r²SCAN ΔSCF on r²SCAN+rVV10 geometries gives a Cl atom (bonded to Mo; Cl-Mo 2.27 Å) of intact adsorbed MoOCl4 on Si(100)-(2×1) with two H atoms per dimer, one at each end (θ = 0.85 nm⁻²) (remark: its lab check passed, but had no case like this; partly dissociated, with a bond stretched by over 18%; at best metastable, as a reacted form is lower; a bond of the surface opens) a core-level Cl 2p3/2 binding energy (from the vacuum level of the adsorbate-free surface, calibrated to one measured line) of 203.04 eV. HSE06+D3(BJ)//r²SCAN+rVV10 predicts that a 2-atom Co cluster on α-cristobalite SiO2(101) with 4.9 NH2 per nm² (unreacted with the surface) (remark: the same calculation in r2SCAN+rVV10 missed its lab check; may include a change of the surface itself; rests on an intact structure that is metastable against reacting with the surface; the surface is metastable, as it has a lower form) has an energy of the heaped or upright form less the flat-lying form of 0.11 eV. r²SCAN on HSE06 geometries gives the complex formed by a zirconium-for-hafnium substitution and a strontium-for-hafnium substitution (ZrHf–SrHf) in monoclinic hafnium oxide (charge -1, spin 1/2, about C1 symmetry, nucleus: Zr with 7 O at 1.94 to 2.29 Å, part of the defect, 3.84 Å from the atom with the most spin) a quadrupole coupling eQVzz/h of ⁹¹Zr of 35.8 MHz and a net spin on the atom (in its Voronoi cell) of 0.000 electrons. RPBE on r²SCAN geometries gives the recoil ejection of TiO4 from the surface of initially bare TiN(100), then modified (added O: 8.4 per nm²) (kick along the outward normal to the group TiO4 as a whole with ligands that it shared with its neighbours, which has 1 Ti-N and 4 O-Ti bonds to the surface and whose Ti lies 0.25 Å below the highest atom, 0.71 nm² cell at 0 K) (remark: not checked against measurements) a frozen-atom removal energy (to take neutral TiO4 far away with every atom frozen) of 19.70 eV. r2SCAN predicts that cubic cobalt aluminide in Pm-3m (shear plane (001), shear direction [100], remaining stresses zero) (remark: not checked against measurements; run without spin, though a magnetic state lies lower at the highest stress) has an engineering shear strain at the peak stress of 28 %. LAK on r²SCAN geometries predicts that anatase TiO2:Ta (I41/amd) with Ta_Ti on 6.25% of Ti sites, 1.8×10²¹ cm⁻³ (periodically doped with neutral impurities, r2SCAN cell parameters from before doping, excluding SOC) (remark: not checked against measurements) has a number of free electrons per dopant of 1. ωB97M-V//ωB97X-D3(BJ) predicts that the protolytic elimination of CH4 from Ti(CH3)Cl3 + CH3OH to form Ti(CH3O)Cl3 in the gas phase (remark: this method missed its lab check on activation energies) has an activation enthalpy at 298 K (from separated reactants, singlet path) of 39.8 kJ/mol. TASK predicts that an As dangling bond (backed by two Ga and one In) with added H near the interface of Al2O3 on In0.5Ga0.5As(110) (0.6 Å into the In0.5Ga0.5As from interface 1, the upper (110) face of In0.5Ga0.5As against Al2O3) (remark: one site in one model; one charge is only metastable; a lower structure may be missing; includes a wider rearrangement of the stack; the carrier is trapped on other atoms nearby; the same calculation in HSE06 missed its lab check) has a transition level above valence band of In0.5Ga0.5As (+2/+1) of -0.25 eV.